Computed values

RaLaEuZnO5 [Fmmm] | r²SCAN | a-axis hole effective mass: 0.79 m0 | mh* (∥ c): 2.3 m0 | effective mass of holes in the b direction: 2.6 m0
La2Pd2Zn15 [R-3m] | r²SCAN | number of electrons in occupied 5d states per La atom: 3.1 | occupied La 5d band centre relative to EF: -2.07 eV | number of electrons in occupied 4f states per La atom: 0.2 | occupied La 4f band centre relative to EF: -1.68 eV | number of electrons in occupied 4d states per Pd atom: 9.5 | occupied Pd 4d band centre relative to EF: -3.06 eV